PdAu3Sn6 [P3m1, No. 156] was studied in PET-OMat-S (machine-learned potential), where its bulk modulus equals 67 GPa.
In substituting for Cd (site 2 of 2) in Cd2HgS3 [P3m1] (25% In) was studied in GGA-PBEsol, where its calculated gap between filled and empty levels equals 0.000 eV.
Within vdW-DF-cx, a (001) film of Ca2ScO3 (about 10 Å thick ({110} on the underlying cubic axes)) is found to have a work function of 3.36 eV.
Within PBEsol+DMFT, Pt5NiGeSi2 [I-4m2, No. 119] is found to have a largest lasting moment of a d shell in the paramagnet of 0.061 μB, a largest instantaneous moment of a d shell of 0.973 μB and a mass enhancement of the quasiparticles of 1.077.
Within DD-r²SCANH, a neutral Te vacancy (7-fold site) in Na2PtTe2 [Cmc2_1, No. 36] (30 atoms/cell) is found to have a calculated widest gap near the Fermi level of 0.960 eV and a calculated gap between filled and empty levels of 0.960 eV.
C substituting for O (6-fold site) in SrCu2O3 [Cmmm] (8.33% C) was studied in r²SCAN, where its density of states within about 0.4 eV of the Fermi level equals 0.415 states/eV per atom.
Within HSE06+D3, a sheet of Hf2ZrTiSe8 [P2/m] (2 layers) is found to have a calculated smallest direct gap of 0.814 eV.
Within r²SCAN, a neutral Mg vacancy in MgY2SiO6 [R-3, No. 148] (40 atoms/cell) is found to have a mean outward shift of the defect site's first shell of neighbours of 0.071 Å and a largest shift of a host atom of 0.569 Å.
LuSbI6 [C2, No. 5] was studied in HISS, where its calculated band gap equals 3.38 eV.
Within PET-OMat-S (machine-learned potential), an Au dopant on an Al site in MgAl2O4 [Cmcm, No. 63] (1-in-12 replacement) is found to have a substitution energy of 9.68 eV.
The (110) surface of IrInO4 [I41md] (4.6 Å film) was studied in optB88-vdW, where its electron affinity equals 6.31 eV.
In2GaP2As(010) [Cm, No. 8] (d_slab = 6.1 Å) was studied in HSE03 (remark: doubtful: it includes the strain energy of another functional's geometry), where its surface energy equals 0.68 J/m².
Within HSE06+D3, Sn2PtS6 [C2/m] is found to have a volume of 22.0 Å³ per atom.
Within HSE, a neutral C interstitial defect in Pt3Au2 [P-3m1, No. 164] (35-atom host supercell, Au-rich regime) (remark: doubtful: it includes the strain energy of another functional's geometry) is found to have a formation energy of 0.34 eV.
Within r²SCAN, a Sb dopant on a Se site (site 1 of 3) in Cd7Se3Te4 [R3m, No. 160] (1-in-9 replacement) (remark: doubtful: the moment doesn't fit the electron count, so bands are partly filled on this k-mesh) is found to have a calculated widest gap near the Fermi level of 0.655 eV and a calculated gap between filled and empty levels of 0.000 eV.
A sheet of SiAsS [P-1] (4 layers) was studied in r²SCAN+D3(BJ), where its ionization potential equals 5.43 eV.